{"formula": "hafnium oxide", "sg": "Pca2_1", "case": "Zr_Hf–V_O center, charge +1, spin 1/2, on the O site with 3 Hf at a mean 2.10 Å, about C1 symmetry, nucleus: Hf with 6 O at 2.01 to 2.22 Å, 3.92 Å from the atom with the most spin", "xc": "DD-PBE0 on HSE06 geometries", "remark": "the electron may be partly the host's own", "net spin on the atom (in its Voronoi cell) [electrons]": 0.138}
{"formula": "4H-silicon carbide", "case": "point defect Os_Si, 4H polytype, charge +1, spin 1/2, on the quasi-cubic site of Si, about Cs symmetry, nucleus: Si with 4 C at 1.87 to 1.90 Å, 3.14 Å from the atom with the most spin, mean of 2 alike", "xc": "PBEsol on HSE06 geometries", "net spin on the atom (in its Voronoi cell) [electrons]": 0.017}
{"formula": "carbon", "sg": "Fd-3m", "case": "Si_C–C_i center, charge +1, spin 1/2, about Cs symmetry, nucleus: Si with 4 C at 1.74 to 1.78 Å, part of the defect, 2.33 Å from the atom with the most spin", "xc": "DD-PBE0 on HSE06 geometries", "net spin on the atom (in its Voronoi cell) [electrons]": 0.031}
{"formula": "diamond cubic silicon", "sg": "Fd-3m", "case": "Au_Si–In_Si center, charge +1, spin 1/2, about Cs symmetry, nucleus: Si with 3 Si at 2.34 to 2.35 Å and 1 Au at 2.40 Å, with the most spin", "xc": "r²SCAN on HSE06 geometries", "net spin on the atom (in its Voronoi cell) [electrons]": 0.186}
{"formula": "tetragonal rutile tin dioxide", "case": "N_O–Sb_Sn center, charge +1, spin 1/2, about Cs symmetry, nucleus: Sn with 5 O at 2.04 to 2.13 Å and 1 N at 2.14 Å, 2.14 Å from the atom with the most spin", "xc": "DD-PBE0 on HSE06 geometries", "net spin on the atom (in its Voronoi cell) [electrons]": -0.006}
{"formula": "HfZrO4", "sg": "Pc", "case": "Mg on Hf's site next to Y on Hf's site, polar orthorhombic phase, Hf and Zr in alternate (001) planes, charge 0, spin 1/2, about C1 symmetry, nucleus: Hf with 8 O at 2.04 to 2.63 Å, 2.63 Å from the atom with the most spin", "xc": "PBEsol on HSE06 geometries", "remark": "a lower, rearranged state exists", "net spin on the atom (in its Voronoi cell) [electrons]": -0.007}
{"formula": "hexagonal boron nitride", "case": "O_N–O_N center, at the measured lattice, charge -1, spin 1/2, about C1 symmetry, nucleus: N with 3 B at 1.40 to 1.45 Å, 2.39 Å from the atom with the most spin", "xc": "r²SCAN on HSE06 geometries", "net spin on the atom (in its Voronoi cell) [electrons]": 0.024}
{"formula": "cubic yttrium oxide", "sg": "Ia-3", "case": "Al_Y–Zr_Y center, charge 0, spin 1/2, on the Y site with 6 O at a mean 2.28 Å and the Y site with 6 O at a mean 2.28 Å, about C1 symmetry, nucleus: Y with 6 O at 2.24 to 2.39 Å, 3.84 Å from the atom with the most spin", "xc": "r²SCAN on HSE06 geometries", "net spin on the atom (in its Voronoi cell) [electrons]": 0.111}